orthorhombic Zn₃AsTe₂(011) surface in Imm2, #44 / r²SCAN+rVV10 / surface energy: 0.29 J/m²
tetragonal cesium orthotitanate in I4̄, #82 / r2SCAN / volume: 26.0 Å³ per atom
monoclinic CrNb₁₀VAsTe₁₅(101̄) surface in Pm, #6, slab: large / r2SCAN / adsorption energy of H by r2SCAN: -0.64 eV / adsorption energy of N by r2SCAN: -0.94 eV / adsorption energy of H less that of N by r2SCAN: 0.30 eV
rhombohedral PdZr₇W₁₆O₆₄ in R3, #146 / r2SCAN / net moment: 0.00 μB per atom
rhombohedral Pb₂Ti₃O₈ in R3̄m, #166 / r2SCAN / bulk modulus: 52 GPa
tetragonal In₄SnBi₂Te in P4mm, #99 / r²SCAN+rVV10 / volume: 29.7 Å³ per atom
rhombohedral Zr₂Au₂N(0001) surface in R3̄m, #166 / r2SCAN (remark: on (0001), next to Au) / barrier to splitting gaseous H2O in r2SCAN: 1.29 eV / barrier to splitting adsorbed H2O in r2SCAN: 1.59 eV / transition-state energy for splitting H2O in r2SCAN: 1.29 eV
hexagonal RbKSe₂(112̄0) surface in P6̄2m, #189 / band alignment in G0W0 (on r²SCAN's bands) (remark: from the mean of two faces 0.3 eV apart; about 0.9 eV more on a face of like energy) / ionisation energy by G0W0: 4.41 eV / electron affinity by G0W0 at the most stable face: 1.21 eV